- Ba$_{3}$YPtRuO$_{9}$ (C2/m, No. 12): r²SCAN vib. free energy (50 K) 55 meV/atom, vib. free energy (100 K) 52 meV/atom, vib. free energy (200 K) 39 meV/atom, vib. free energy (298 K) 17 meV/atom, vib. free energy (600 K) -88 meV/atom, vib. free energy (1000 K) -284 meV/atom
- IrSbS (Pca2$_{1}$, No. 29), positive charge carriers (holes): r²SCAN + spin-orbit coupling (remark: The undoped crystal's own electrons and holes change the coefficient by 10 μV/K or more up to 10¹⁸ per cm³ at 900 K, and the second set's often at heavier doping and lower temperature too. Those values hang on the gap, and on giving electrons and holes the same relaxation time. r2SCAN usually makes a gap too narrow. HSE06 gives these bands a gap of 1.79 eV) maximum PF/τ at 300 K 24 ×10¹⁰ W/(m K² s), maximum PF/τ at 600 K 42 ×10¹⁰ W/(m K² s), maximum PF/τ at 900 K 50 ×10¹⁰ W/(m K² s)
- CdAl4P4Se (R3m), at 300 K: r²SCAN single-grain lattice thermal conductivity κ$_{l}$ (a axis, 100 nm grain) 14 W/(m·K), grain-interior phonon thermal conductivity parallel to b at 100 nm grain size 14 W/(m·K), single-grain lattice thermal conductivity κ$_{l}$ (c axis, 100 nm grain) 2.0 W/(m·K)
- Rb2Ni3S4 (Fmmm): r²SCAN optical permittivity ε$_{opt}$ 6.18, ionic permittivity 2.62, optical refractive index 2.49, birefringence 0.661, below-gap reflectance 0.182, α$_{e}$ 30.4 Å³ per formula unit